Cr2CoP3 (Pnma), (011)-oriented surface by r²SCAN -> work function 5.15 eV
Ti2Mn3Al (P63/mmc), (0001)-oriented surface, nonmagnetic calculation by GGA-PBEsol -> work function 4.00 eV
L10 CrPt, (201)-oriented surface by r²SCAN -> work function 4.53 eV
Ti4MnGa3 (P4/mmm), (201) surface by r²SCAN -> work function 4.45 eV
fluorite-type PtAl2 (Fm-3m), (110)-oriented surface by r²SCAN -> work function 4.58 eV
NbTe5 (Cmcm), (041)-oriented surface by r2SCAN+rVV10 -> work function 4.41 eV
W4Tc (R-3m), (12-35)-oriented surface by r²SCAN -> work function 4.35 eV
Th2GaAs (I41/amd), (001)-oriented surface by r2SCAN+rVV10 -> work function 3.72 eV
Nb3Pd (Pm-3n), (321)-oriented surface by r²SCAN -> work function 3.91 eV
TaNiB (Cmcm), (131)-oriented surface, nonmagnetic calculation by r²SCAN -> work function 4.08 eV
Nb3Mn3AlSi2 (P-62m), (20-21)-oriented surface by r²SCAN -> work function 4.28 eV
Mn2RhPd2 (Cmmm), (151) surface by r²SCAN -> work function 4.68 eV